Computed values

- monoclinic (P21/c) ZrO2 with Sn on 6.25% of the cation sites and uncompensated vacancies on 1.56% of the O sites, stress-free, one quasi-random Zr30Sn2O63 cell: DFT-HSE06 (remark: not checked against measurements) mean static k value at fixed strain 19.9, average high-frequency dielectric constant ε$_∞$ 4.60, lowest principal clamped static permittivity ε^S 16.7, intermediate principal component of the static permittivity tensor (clamped) 20.6, ε$_{max}$^S (static, largest principal value) 22.5
- methylated amorphous SiO2 (a model of SiOCH), with 2.8 Si-CH3 and 1.4 OH per nm², reaction O-H* + SiMe2(nOct)(NMe2) → O-SiMe2(nOct)* + HNMe2 (SiMe2(nOct)(NMe2) = (dimethylamino)dimethyl(octyl)silane), 2.90 nm² cell, gas at 10 Pa: transition-state theory on HSE06-D3(BJ)//r2SCAN+rVV10 (remark: r2SCAN+rVV10 missed its lab check on sticking probabilities; one patch of a glass that a learned potential made; the slab may have a lower form) Arrhenius activation energy referenced to the adsorbed state at 250 °C 0.78 eV, base-10 logarithm of the unimolecular rate constant from the adsorbed state in s⁻¹ at 250 °C 4.1, log10 of the backward rate constant (s⁻¹) at 250 °C -2.2, lg of the reactive collision probability at the surface at 250 °C -6.1
- silicon [Fd$\bar{3}$m, no. 227], ordered alloy formed by replacing 1 out of every 32 Si atoms with Ge, neutral Si31Ge cell of symmetry I-43m, in shear on (111) along [11-2], other stresses relaxed: DFT-PBEsol true shear stress τ at γ = 21% 6.25 GPa, true shear stress τ at γ = 24.5% 6.53 GPa, true shear stress τ at γ = 28% 6.64 GPa, true shear stress τ at γ = 31.5% 6.49 GPa
- the reaction Ru(Me-amd)* + H* → Ru* + HMe-amd* on Ru(10-11), HMe-amd: N,N'-dimethylacetamidine, Me-amd: N,N'-dimethylacetamidinate: optB88-vdW//rev-vdW-DF2 (remark: this method puts whole depositions too far uphill) ΔE$_r$ (each adsorbed species calculated separately) 0.08 eV
- a shorted capacitor of wurtzite Al0.67Sc0.33N (0001) between W(110) electrodes, 8 cation planes thick, ordered alloy with zigzag chains of the rarer cation, bcc W strained to fit the film, abrupt single-domain model: RPBE on r2SCAN+rVV10 geometries (remark: the same calculation in HSE06 missed its lab check) electron Schottky barrier height with polarization pointing away from the interface 0.85 eV, n-type Schottky barrier with polarisation pointing towards the interface 1.34 eV, p-type Schottky barrier with polarisation pointing away from the interface 2.16 eV, φ$_{Bp}$ at the interface where P points from the film into the electrode 1.67 eV
- gas-phase DEA reaction RuI(CO)$_2$ + e⁻ → Ru(CO)$_2$⁻ + I: CCSD(T)//ωB97X-D3(BJ) (remark: not checked against measurements) thermodynamic threshold energy at 0 K 1.36 eV
- amorphous HfO2 with 6.7 OH per nm², surface O atom (bonded to 3 Hf; 3.8 Å below the adsorbate-free surface's top heavy atom) beside intact adsorbed MoOCl4, coverage 0.84 per nm²: HSE06 ΔSCF on r2SCAN+rVV10 geometries (remark: its lab check passed, but had no case like this; one small patch, and a learned potential made the glass; at best metastable, as a reacted form is lower; a bond of the surface opens) E$_B$(O 1s) (adsorbate-free surface E$_{vac}$ = 0, calibrated to one experimental line) 534.49 eV, O 1s core-level shift with respect to the substrate line 0.14 eV
- gas-phase dissociative ionization e⁻ + EtCHO → CH2CHO⁺ (rearranged) + CH3 + 2 e⁻, parent molecule: propanal: ωB97M-V//ωB97X-D3(BJ) thermodynamic threshold energy at 0 K 12.58 eV
- t-zirconia, O-site P (PO): r2SCAN with HSE06 band edges (remark: an unsure finite-size correction; the host's gap may be too narrow; this method missed its lab check) trap level E$_t$ − E$_v$ (+7/+1) 3.60 eV, trap depth E$_c$ − E$_t$ (+7/+1) 2.11 eV
- YCd3 [Cmcm], r2SCAN structure, axes c < a < b: LAK + Boltzmann transport with a constant relaxation time (remark: the same calculation in r2SCAN missed its lab check on Hall coefficients for a constant mean free path; the mean Hall coefficient's sign depends on the scattering that is assumed) ordinary Hall coefficient R$_0$ at 295 K in a weak field parallel to a (negative for electron-like carriers) -1.26 ×10⁻¹⁰ m³/C, ordinary low-field Hall coefficient R$_H$ for B ∥ b at 295 K (negative for electrons) -1.14 ×10⁻¹⁰ m³/C, normal Hall coefficient at 295 K in a weak magnetic field parallel to c (negative for n-type conduction) 0.639 ×10⁻¹⁰ m³/C, direction-averaged ordinary low-field Hall coefficient R$_H$ at 295 K (negative for electrons) -0.589 ×10⁻¹⁰ m³/C
- (110) SrTiO$_3$/BaTiO$_3$ perovskite SL, 2 and 2 cation planes in turn, stress-free, space group Pc, pseudocubic axes a ≤ b, single domain at 0 K and fixed strain: DFT (LDA) (remark: the same calculation in r2SCAN+rVV10 missed its lab check; seems to include a switch that may be irreversible; the cell is polar, so this may be a frozen ferroelectric's response; omits the quantum motion that keeps real SrTiO3 non-polar) out-of-plane ε$_r$ between E = ±1 MV/cm 302, out-of-plane ΔP at E = 1 MV/cm 26.61 μC/cm², capacitive energy density with an electric field of 1 MV/cm across the layers 5.10 J/cm³
- Ta(NH)Cl$_2$(a) + H(a) → Ta(NH)Cl(a) + HCl(a) on an ε-TaN(10$\bar{1}$1) slab terminated by N atoms: harmonic transition-state theory on RPBE//rev-vdW-DF2 (remark: a lower path, on which other bonds change too, may exist; the barrier may be far too high, as the path may not begin at the reactant's lowest pose; the saddle is mainly another motion than the bond's breaking; a reactant or product has no intact minimum) log10 of the site-normalized forward rate constant in s⁻¹ at unit coverages, 200 °C -21.3, log10 of the site-normalized forward rate constant in s⁻¹ at unit coverages, 300 °C -15.0, log10 of the site-normalized forward rate constant in s⁻¹ at unit coverages, 400 °C -10.6
- low-density amorphous InGaZnO$_4$ (5.24 g/cm³), Zn atom (bonded to 3 O and 1 H; to 4 O without the defect; 1.71 Å from the defect) at interstitial H (charge -1; as H on metal; nearest metals Zn at 1.6 Å, Zn at 1.7 Å, In at 3.3 Å, Zn at 3.4 Å and Zn at 3.4 Å): HSE06 on r2SCAN geometries (remark: such values missed their lab check; a learned potential made the glass; usually not the lowest form at this charge) zinc-67 quadrupolar coupling C_Q -14.7 MHz
- NbSn$_2$ [Fddd, no. 70], r2SCAN structure, axes a < b < c: DFT-r2SCAN product of bulk resistivity and electron mean free path for current along a, with constant mean free path 21.7 ×10⁻¹⁶ Ω m², b-axis ρ₀λ figure of merit in the constant-mean-free-path approximation 16.8 ×10⁻¹⁶ Ω m², ρλ along the c axis at constant λ 26.1 ×10⁻¹⁶ Ω m², product of bulk resistivity and electron mean free path ρ$_{0λ}$ (constant λ, conductivity averaged over directions) 20.8 ×10⁻¹⁶ Ω m²
- Ru-doped Mo(111) (one substitutional dopant, site 0.7 Å below the surface): rev-vdW-DF2 Ru height above the topmost atoms of the clean surface -0.85 Å, off-centre displacement of the ruthenium atom 0.12 Å, r(Ru–nearest Mo) 2.56 Å, partial charge on Ru from Bader analysis -0.82 e, maximum host-atom displacement 0.06 Å
- rutile modification of TiO$_2$, (110) film at -2% biaxial strain, space group Imma, the ideal rutile cell's axes a ≤ b, single domain at 0 K and fixed strain: DFT-PBEsol (remark: the same calculation in r2SCAN+rVV10 missed its lab check; undoped rutile TiO2 comes out much too soft) static relative permittivity ε$_r$ (lowest principal value) 64.2, intermediate principal static dielectric constant 102, largest principal static dielectric constant 163
- zinc-blende gallium arsenide [F$\bar{4}$3m, no. 216], As-site C (CAs), charge -1, no free-carrier scattering, 1e20 defects/cm³: r2SCAN + T-matrix and Boltzmann transport (remark: this method missed its lab check on dopants that give free carriers; the defect's scattering is probably a little low) mean phonon-defect scattering rate τ⁻¹ at 0.5 THz from the force-constant perturbation V$_K$ alone 0.0037 ns⁻¹, mean phonon-defect scattering rate τ⁻¹ at 1 THz from the force-constant perturbation V$_K$ alone 0.11 ns⁻¹, mean phonon-defect scattering rate τ⁻¹ at 1.5 THz from the force-constant perturbation V$_K$ alone 1.2 ns⁻¹, mean phonon-defect scattering rate τ⁻¹ at 2 THz from the force-constant perturbation V$_K$ alone 11 ns⁻¹, mean phonon-defect scattering rate τ⁻¹ at 3 THz from the force-constant perturbation V$_K$ alone 68 ns⁻¹, mean phonon-defect scattering rate τ⁻¹ at 4 THz from the force-constant perturbation V$_K$ alone 13 ns⁻¹
- amorphous indium gallium zinc oxide with an atomic ratio of In:Ga:Zn = 1:4:1, Ga atom (neighbours O at 1.81, 1.85, 1.87 and 1.90 Å; nearest metal Ga at 3.19 Å; 6.79 Å from the defect) at an O vacancy holding one H (charge 0; as H on metal; the missing O was bonded to 1 In, 2 Ga and 1 Zn; nearest metals Ga at 1.8 Å, Zn at 2.1 Å, In at 2.3 Å, Ga at 2.5 Å and Ga at 3.5 Å): LAK on r2SCAN geometries (remark: a learned potential made the glass; it may ionize in a larger cell; this form is never the stable one in HSE06) atomic s spin population ρ$_s$ in the PAW sphere 0.010 electrons, p contribution to the atom's net spin in its projector augmented-wave (PAW) sphere 0.005 electrons, d-orbital spin population in the atom's PAW sphere 0.001 electrons
- gaseous WF3, name: tungsten trifluoride: B2GP-PLYP-D3(BJ)//ωB97X-D3(BJ) (remark: not checked against measurements; a ground state's spin is unsure) VIE 9.00 eV, vertical electron affinity EA_v 1.23 eV, adiabatic electron affinity E$_{ea}$ 1.25 eV
- gas-phase dissociative electron attachment e⁻ + ZnCl(iPr-amd) → ZnCl⁻ + iPr-amd, iPr-amd: N,N'-diisopropylacetamidinato: PBE0-D3(BJ)//ωB97X-D3(BJ) (remark: not checked against measurements) thermodynamic threshold energy at 0 K 1.62 eV
- the reaction cyclo[CCH(O)CH2CH2CCHCH2CH2]* + O* → cyclo[CCH(O)CH2CH2CCHCH2CH]* + OH* on Ir(111): RPBE//rev-vdW-DF2 (remark: not checked against measurements) ΔE$_r$ (each adsorbed species calculated separately) -0.35 eV
- gaseous RhF4⁺, singlet, cation of: rhodium tetrafluoride: ωB97M-V//ωB97X-D3(BJ) (remark: a ground state's spin is unsure) singlet–triplet electronic energy gap (E$_T$ − E$_S$) 0.26 eV
- cubic boron nitride, complex formed by N-site C and a N vacancy defect (CN–VN), charge +2: DFT-r2SCAN B Bader charge (one atom, 3.0 Å from the defect center) 2.19 e, 4-atom average of the N net atomic charge (Bader) at 3.3 Å from the defect center -2.19 e, N Bader charge (one atom, 3.8 Å from the defect center) -2.19 e
- near-interface N vacancy in Al$_2$O$_3$/GaN(0001), 6.1 Å into the GaN from interface 2, the N face, (000-1), of GaN against Al2O3, at a site bonded to 4 Ga: DFT-HSE06 (remark: one site in one model) net spin moment of the cell at charge +3 0.00 μ_B, shortest distance between Ga atoms on opposite sides of the vacancy, charge state +3 3.86 Å
- lone tantalum atom on a free-standing one-layer 1T-ZrS$_2$ membrane with one missing S atom in the top face, at the transition state for passing through: r2SCAN+rVV10 deformation energy, E$_{def}$, of the 2D sheet 3.83 eV
- aqueous cleavage of the Ge-O bond of GeH(GeH3)2-OH (a cluster model of germanium) by HF with H3O⁺, 3 further explicit waters, etchant at 1 mol/L, its parts already together, associative path: ωB97M-V/SMD//B3LYP-D4 (remark: this method missed its lab check; a structure keeps a stray imaginary mode) Gibbs energy of activation for TS1 measured from the separated reactants (Ge-F formation and H transfer, 25 °C) 8.7 kJ/mol
- initially bare CoSi2(111), ending in a Si-Co-Si trilayer, after adsorbing 0.9 F per nm², reaction F(g) → F(surface), 1.10 nm² cell: r2SCAN+rVV10 (remark: not checked against measurements) average reaction energy from zero to this coverage -4.95 eV
- one Bi atom on free-standing monolayer 1H-WSe2 with O in place of one Se of the upper face: RPBE on r2SCAN+rVV10 geometries (remark: the same calculation in r2SCAN+rVV10 missed its lab check) binding strength at the deepest site, measured from the isolated atom (positive if bound) -0.09 eV, ΔE$_{TS}$ for atom permeation, referenced to the gas-phase atom 6.56 eV, ΔE$_{min}$ (ref. adatom on pristine sheet) 0.03 eV, transition-state energy for passing through the sheet, relative to an adatom on the pristine sheet 6.50 eV
- aqueous Si–Ge cleavage reaction between HF$_2$⁻ and Si(OSiH$_3$)(GeH$_3$)$_2$-GeH$_3$ (a molecular model of SiGe with a native oxide overlayer), 3 further explicit waters, etchant at 1 mol/L, associative path: PBE0-D3(BJ)/SMD//B3LYP-D4 (remark: this method missed its lab check) ΔG$_{RC}$ relative to isolated reactants (T = 25 °C) 34.3 kJ/mol, relative Gibbs free energy of TS1 (Si-F bond forming and 2 H transfers, 25 °C, separated reactants set to zero) 55.2 kJ/mol, Gibbs energy change from the separated reactants to the first intermediate (adduct) at 25 °C 50.8 kJ/mol, Gibbs free energy change at 25 °C from the separated reactants to the second intermediate, with the bond broken and a new group bonded to the central atom 61.9 kJ/mol, ΔG‡ of TS3 for Si–F formation with H transfer at 25 °C, measured from the separated reactants 72.7 kJ/mol, INT3 free energy at 25 °C referenced to infinitely separated reactants (after bond scission, with a new group on the reaction center) 66.1 kJ/mol
- gas-phase dissociation c-Si6H12 → H11Si6 (SMILES [SiH]1[SiH2][SiH2][SiH2][SiH2][SiH2]1) + H, parent molecule: cyclohexasilane: CCSD(T)//ωB97X-D3(BJ) (remark: not checked against measurements) BDE(0 K) 3.61 eV
- a-In-Ga-O (In:Ga = 2:1) containing an H_i defect, 180-atom sample no. 4, Fermi level at the conduction band minimum, against ½H2: DFT-r2SCAN (remark: a learned potential made the glass; the activation energy is too high, to judge by measurements) combined formation (lowest) and long-range migration energy, E$_f$ + E$_b$, in the +1 charge state -0.02 eV
- amorphous Ta$_2$O$_5$ film surface with an areal OH density of 4.7/nm², reaction Ru(tmm)(CO)3 → Ru(tmm)(CO)2* + CO (Ru(tmm)(CO)3 = tricarbonyl(trimethylenemethane)ruthenium) at a full inhibitor layer of (dimethylamino)trimethylsilane (bound by SiMe3(NMe2) + H* → SiC3H9* + C2H7N; 3.9 per nm²), 1.27 nm² cell, gas at 10 Pa: transition-state theory on rev-vdW-DF2//r2SCAN+rVV10 (remark: not checked against measurements; from a constrained structure, not a true saddle; one patch of a glass that a learned potential made; the final products' energy is unknown; the slab has a lower form; with estimated vibrations) log10 of the site-normalised net rate (s⁻¹) at 150 °C, parallel reactions not considered -70.2, log10 of the site-normalised net rate (s⁻¹) at 250 °C, parallel reactions not considered -57.0, log10 of the site-normalised net rate (s⁻¹) at 350 °C, parallel reactions not considered -47.9